Calculated properties

[PBEsol on r2SCAN+rVV10 geometries] free-standing (101)-oriented anatase TiO2 film (I41/amd, 6 cation layers thick), 2×1 cell, bare, 1 Zn_Ti + 1 V_O per 39 Å² cell, dopants in the second cation layer (remark: the same calculation in r2SCAN+rVV10 missed its lab check): segregation energy relative to the film midplane, with E_seg < 0 meaning segregation is favourable = -0.182 eV per Zn